{"compound": "ordered GaP0.5As0.5", "space_group": "R3m", "system": "fixed In2PAs cell", "method": "SevenNet-0+D3(BJ) (machine-learned potential)", "lowest optical phonon at the zone centre (negative if imaginary) [cm⁻¹]": 81.72}
{"compound": "CoNiCu4", "space_group": "R-3m", "method": "MACE-MPA-0 (machine-learned potential)", "remark": "without LO-TO splitting", "highest zone-center phonon frequency [cm⁻¹]": 235}